Simulation summary

crystal & symmetry & system & functional & remark & distance from the Mg atom to its nearest neighbour, O (charge +2) [Å] \\
\hline
cubic lanthana & Ia-3, no. 206 & magnesium interstitial & HSE06 & this charge state isn't settled & 1.94 \\